[DD-PBE0 on r²SCAN+rVV10 geometries] rutile-phase TiO2 containing 2 Al in place of Ti and 1 vacant O site per 16 formula units, (110) film, biaxial strain ε = +1%, minimum-energy configuration among those sampled, Cm space group (remark: not checked against measurements; the rutile cell can't hold a distortion that may lower it; for one orientation of the dopants): theoretical VBM–CBM gap = 3.33 eV
[HSE06 on r²SCAN+rVV10 geometries] calcium-doped Hf0.5Zr0.5O2 in the polar Pca2_1 phase, Ca on 3.12% of cation sites with compensating V_O on 1.56% of O sites, film orientation (111), biaxial strain -2%, one Zr16Hf15CaO63 SQS, switching path: uniform, polar ↔ spacer layer swap: theoretical VBM–CBM gap (at the transition state) = 5.32 eV